Computed values

According to HSE06, a Mg atom occupying an Al lattice site in α-aluminum(III) oxide (R-3c) (remark: a lower state may be missing; the carriers may be the host's own; a charge may not be stable; a further charge may be stable; not checked against measurements) has a maximum stable charge state, q_max of 1 e.
At the r2SCAN level, a Ga atom (bonded to 4 O at 1.83 to 1.90 Å) in amorphous-phase InGaZnO4 (quenched structure 2, no defects) (remark: such values missed their lab check; a learned potential made the glass) shows a ⁷¹Ga QCC (C_Q) of -16.5 MHz and an EFG tensor asymmetry of 0.68.
According to ωB97X-D3(BJ), the gas-phase reaction Si(CH3)2(N(CH3)2)2 + HOSiH2OSiH2OH → Si(CH3)2(N(CH3)2)(OSiH2OSiH2OH) + HN(CH3)2 (second reactant: a molecular model of a pair of neighbouring silanols; surface modeled: silica) has a H-O Mayer bond order (longer reacting bond in the second reactant) of 0.93.
According to HSE06, P on Si's site next to interstitial H in Si2N2O (Cmc21) (charge -1, spin 1/2, about C1 symmetry, nucleus: Si with 1 O at 1.64 Å and 3 N at 1.70 to 1.72 Å, 2.73 Å from the atom with the most spin) (remark: this charge is never the stable one) has a local spin population from Voronoi analysis of 0.008 electrons, a net s-electron spin within the atom's projector augmented-wave sphere of 0.002 electrons, a p-projected spin magnetization within the atom's PAW sphere of 0.003 electrons and an integrated d spin density inside the atomic PAW sphere of 0.001 electrons.
According to LC-ωPBE-D3(BJ)/SMD//B3LYP-D4, the aqueous cleavage of the Si-N bond of Si(NH2)3-N(SiH3)2 (a cluster model of silicon nitride) by water (helped by NH4⁺) (3 added explicit waters, c(etchant) = 1 mol/L, along the associative path) (remark: this method missed its lab check; in ωB97M-V/SMD it lies below a neighboring minimum, so is no barrier from that side) has a Gibbs energy of the hydrogen-transfer transition state TS5 referenced to infinitely separated reactants at 25 °C of 11.9 kJ mol⁻¹.
At the HISS + transition-state theory with r2SCAN prefactors level, oxygen vacancy in amorphous In–Zn–O (In:Zn = 1:3) (realization no. 3 of the 153-atom cell) (remark: a learned potential made the glass; not checked against measurements) shows a log10 D (cm²/s) at 100 °C, q = +2 of -26.4, a log10 D (cm²/s) at 200 °C, q = +2 of -21.0, a log10 D (cm²/s) at 300 °C, q = +2 of -17.6 and a log10 D (cm²/s) at 400 °C, q = +2 of -15.1.
According to r2SCAN, one impact of a neutral 35 eV Ar atom on amorphous SiO2 with 1.4 free OH groups per nm² (incident along the normal, aimed at a point 0.1 Å from the highest Si atom, on a line that passes 1.28 Å from O at the top and 1.96 Å from H 0.1 Å above the top, slab at 0 K) (remark: not checked against measurements; a longer run might end differently; one trajectory, not a mean; a learned potential made the glass) has an E(relaxed slab) + E(departed species at rest) − E(initial slab) − E(free projectile) of 3.06 eV.
At the r2SCAN on r2SCAN+rVV10 geometries level, a Hf atom (in C9H24HfN3; bonded to 3 N, and to 2 N of the surface) of the adsorbed product of the step N-H* + Hf(NEtMe)4 → N-Hf(NEtMe)3* + HNEtMe on (NH2 + H)/AlN(10-10) (one Al-NH2 bond per top Al, one N-H bond per top N) (coverage = 1.08/nm2) (remark: the product may have lower forms) shows a ground-state QTAIM charge of Hf of 2.40 e, an atoms-in-molecules (AIM) charge on Hf with the core vacancy present and its charge counted of 2.39 e and a ΔN_Bader of the adsorbate (core-hole state minus ground state, overestimates charge transfer) of 0.32.
At the RPBE//r2SCAN+rVV10 level, the etch step *MoCl3 + *Cl → MoCl4(g) (the Mo is an adatom, and takes Cl from the terrace) on Mo(110) + 5.4 Cl nm⁻² (terrace) (simulation cell with a 1.12 nm² cross-section parallel to the surface) (remark: not checked against measurements; a structure isn't fully relaxed; its electronic state is in doubt) shows a reaction energy to the adsorbed products, before desorption of -0.33 eV.
At the r2SCAN level, P substituting for Al at the Σ7 (321)[-111] symmetric tilt grain boundary in CsCl-type NiAl (substituting on the most compressed Al site, one solute atom per 0.92 nm²) (remark: not checked against measurements) shows an energy change on moving the solute from a substitutional site in bulk NiAl to the segregation site of -1.02 eV.
At the HISS + one-dimensional multiphonon theory with HSE06 coupling level, Ti on Hf's site in monoclinic HfO2 (P21/c) (net spin 0 μB at charge 0 and 1 μB at charge -1) (remark: such values missed their lab check badly, and real capture can be far faster) shows an electron trapping cross-section at 300 K, direct multiphonon mechanism, trap charge 0 before capture of 1.3e-18 cm².
At the transition-state theory with Eckart tunneling on ωB97M-V//ωB97X-D3(BJ) level, the gas-phase oxidative addition WCp2 + HCl → WHCp2Cl (remark: this method missed its lab check on rates; needs a change of spin, so may be far slower; overstated, as the saddle lies below the reactants; may be far slower at low pressure; strong spin-orbit coupling is left out) shows a log10 k (k in cm³ molecule⁻¹ s⁻¹, 100 °C, triplet path, high-pressure limit) of -12.3, a log10 k (k in cm³ molecule⁻¹ s⁻¹, 200 °C, triplet path, high-pressure limit) of -12.5, a log10 k (k in cm³ molecule⁻¹ s⁻¹, 300 °C, triplet path, high-pressure limit) of -12.6 and a log10 k (k in cm³ molecule⁻¹ s⁻¹, 400 °C, triplet path, high-pressure limit) of -12.6.